First-principles data

Formula; Symmetry; Functional; Result; experimental value
Mn2Co2NiPtAl2; P-4m2; r²SCAN; "density of states at the Fermi energy including spin-orbit interaction 0.22 per eV per atom; cohesive energy per atom with spin-orbit coupling (SOC) 4.67 eV/atom"; -
ULMOF-2 (lithium biphenyldicarboxylate); -; r2SCAN+rVV10; "Vzz at the Li nucleus -0.122 ×10²¹ V/m²; Li-site field-gradient asymmetry parameter 0.38; size of the Li NMR quadrupolar coupling CQ 0.118 MHz; highest nuclear quadrupole resonance frequency of lithium 0.060 MHz"; -
InPt2Mg2; P4/mbm, #127; r²SCAN; "intensity reflection coefficient at 450 nm 62 %; intensity reflection coefficient at 550 nm 69 %; intensity reflection coefficient at 633 nm 75 %; intensity reflection coefficient at 650 nm 76 %"; -
AuRa4; Pm-3m, #221; r²SCAN; average interband dielectric loss factor ε″ over the 800–2500 nm band 28; -
TiRu5Ga4; P4/mmm; r²SCAN; total magnetic moment per atom 0.05 μB/atom; -
K2N3I; P4/mbm, #127; r²SCAN; "dNN(N–N) 1.18 Å; minimum potassium–nitrogen bond distance d_min 2.97 Å; minimum potassium–iodine bond distance d_min 3.67 Å"; -
KAuThSe3; Cmcm; r2SCAN+rVV10; "minimum gold–selenium bond distance d_min 2.59 Å; minimum thorium–selenium bond distance d_min 2.94 Å; minimum potassium–selenium bond distance d_min 3.29 Å"; -
YbLi3Sb2; P-3m1, #164; r²SCAN; absolute local spin moment on Yb including SOC 0.30 Bohr magnetons; -
C8H4Br3N; P21/c; r2SCAN+rVV10; electron m* (∥ b) 1.8 m_0; -
EuCa3Cl4F4; P4mm, #99; r²SCAN; "minimum calcium–fluorine bond distance d_min 2.35 Å; minimum europium–fluorine bond distance d_min 2.48 Å; minimum calcium–chlorine bond distance d_min 2.97 Å; minimum europium–chlorine bond distance d_min 2.98 Å"; -
CoHfBN; P4/nmm, #129; r²SCAN; "rigidity modulus 149 GPa; Young's modulus 379 GPa; ν 0.27; theoretical density 11 g/cm^3; K 275 GPa; universal anisotropy index A^U 0.16"; -
RbCuPaSe3; Cmcm; r2SCAN+rVV10; "mean Bader basin volume V_Bader of Rb 27.5 Å^3; mean Bader basin volume V_Bader of Cu 14.8 Å^3; mean Bader basin volume V_Bader of Pa 20.9 Å^3; mean Bader basin volume V_Bader of Se 34.4 Å^3"; -
ZnAg5Mg6; P2/m, #10; r²SCAN; DOS at the Fermi level 0.26 per eV per atom; -
PdFe2P; Cmcm, #63; r²SCAN; "plasma frequency 1.88 eV; root-mean-square Fermi velocity 2.43 ×10⁵ m/s; ρ·λ 37.1 ×10⁻¹⁶ Ω m²; lowest Drude plasma frequency 1.73 eV; largest intraband plasma frequency 1.99 eV; ρλ product along the best axis 32.9 ×10⁻¹⁶ Ω m²"; -
BaScGe; P4/nmm; r2SCAN+rVV10; "Vzz at the Ba nucleus 2.08 ×10²¹ V/m²; Ba-site field-gradient asymmetry parameter 0.00; size of the Ba NMR quadrupolar coupling CQ 11.9 MHz; highest nuclear quadrupole resonance frequency of barium 5.93 MHz; Vzz at the Sc nucleus 4.09 ×10²¹ V/m²; Sc-site field-gradient asymmetry parameter 0.00"; -
Zn2Cu3Sr; Cmcm, #63; r²SCAN; "C44 38.9 GPa; C55 26.2 GPa; C66 19.1 GPa"; -
NbNa2RbO4; I-42m, #121; r²SCAN; "Vzz at the Rb nucleus -0.55 ×10²¹ V/m²; Rb-site field-gradient asymmetry parameter 0.00; size of the Rb NMR quadrupolar coupling CQ 1.77 MHz; highest nuclear quadrupole resonance frequency of rubidium 0.886 MHz; Vzz at the Na nucleus 1.96 ×10²¹ V/m²; Na-site field-gradient asymmetry parameter 0.00"; -
OsHgCa2O6; R3, #146; r²SCAN; "effective mass of electrons in the (001) plane 3.0 m_0; electron effective mass along the c axis 26 m_0"; -
InBeRbCl4; P2_1/m, #11; r2SCAN+rVV10 shifted to the HSE06 gap; "energy at which direct absorption first reaches 1 per micrometre 4.90 eV; theoretical absorption onset energy minus bandgap 0.21 eV; energy at which direct absorption first reaches 10 per micrometre 4.99 eV; direct contribution to the absorption coefficient at 589 nm 0.00 per μm; ideal solar cell efficiency for a 0.5 μm thick absorber with direct absorption only 0.0 %"; -
BaCu2F6; P21/m; r²SCAN; theoretical smallest valence-to-conduction band separation at the same k-point 1.46 eV; -
FeZn4; I4/m; r²SCAN; C16 -28.1 GPa; -
CaIn2S4; Imma; r²SCAN; "energy above the convex hull 45 meV per atom; cohesive energy per atom 3.88 eV/atom; theoretical density 3.90 g/cm^3"; CaIn2S4 (spinel, Fd-3m): density 4.198 g/cm³ (X-ray density)
HfTi5; Immm; r²SCAN; "density of states at the Fermi energy including spin-orbit interaction 0.64 per eV per atom; cohesive energy per atom with spin-orbit coupling (SOC) 4.88 eV/atom"; -
Na3VSi4O11·H2O; P-1; r2SCAN+U shifted to the HSE06 gap; "refractive index n (λ → ∞) 1.56; ε∞ 2.44; index of refraction n for 589 nm light 1.58; Δn(λ → ∞) 0.028; optical birefringence at 589 nm 0.030; Vd 58"; -